Calculated properties

At the MGGAC level, Au3Mg2Pd3 in No. 11 (superlattice with a 2 + 2 repeat) shows a density of states within about 0.4 eV of the Fermi level of 0.332 states/eV per atom.

According to MACE-MPA-0 (machine-learned potential), AgAu in No. 166 has a volume of 18 Å³/atom.

At the MACE-MPA-0 (machine-learned potential) level, aluminum monoselenide (AlSe) in No. 225 shows a bulk modulus of 54 GPa.

At the hybrid DFT (HSE06) level, AgGaS2 in P3m1 shows an energy of formation of -0.5 eV/atom. Experiment gives AgGaS2 (I-42d) a formation enthalpy of -302.8 kJ/mol (298 K, EMF).

At the hybrid DFT (HSE06) level, a nanosheet of At2Pb (two monolayers stacked with a 180° twist, astatine above lead) shows an electron affinity of 3.8 eV.

According to DFT (r2SCAN), AgAl2CuO4 in No. 166 (superlattice with a 1 + 1 repeat) has a mean electron mass of 0.78 m_e.

According to HISS, Mo2RuPtSi2 in P21/c (2 + 2 superlattice) (remark: doubtful: the cell isn't fully relaxed) has a computed band gap of 0.0 eV.

At the r2SCAN+D3(BJ)-ATM+SOC level, MgMo3 in No. 223 shows an energy of formation of 0.3 eV/atom.

At the PET-OMAD-S (machine-learned potential) level, Nb2V2PdIn in Cmm2 (2 + 2 superlattice) shows a shear modulus (Hill average) of 46.93 GPa, a Young's modulus (Hill average) of 128.1 GPa, a Poisson's ratio (Hill average) of 0.365, a longitudinal speed of sound in a polycrystal of 4.999 km/s, a transverse speed of sound in a polycrystal of 2.304 km/s and an elastic Debye temperature of 307.1 K.

At the MACE-MPA-0 (machine-learned potential) level, BiCl2O4PbSbSn in No. 8 (superlattice with a 2 + 2 repeat) shows a shear modulus (Hill average) of 16.71 GPa, a Young's modulus (Hill average) of 44.18 GPa, a Poisson's ratio (Hill average) of 0.322, a longitudinal speed of sound in a polycrystal of 3.097 km/s, a transverse speed of sound in a polycrystal of 1.588 km/s and an elastic Debye temperature of 195.7 K.

At the DSH level, AlCu2O4Sc in No. 166 (superlattice with a 1 + 1 repeat) shows an extinction coefficient at 589 nm of 0.000.

At the DFT (PBEsol) level, Cd2SSe in No. 156 (superlattice with a 1 + 1 repeat) shows a volume of 26 Å³/atom.

According to sX-LDA, Al2SbAs in Cmmm (3 + 3 superlattice) has a median energy of the optical transitions of 4.269 eV.

According to PET-MAD-S 1.6 (machine-learned potential), Ag2FrKTe2 in No. 164 has a bulk modulus of 24 GPa.

At the PET-OMAD-S (machine-learned potential) level, CGaLa2Sc in No. 123 shows a volume of 24 Å³/atom.

At the LAK level, AuBiCa in No. 186 shows a density of states within about 0.4 eV of the Fermi level of 0.178 states/eV per atom.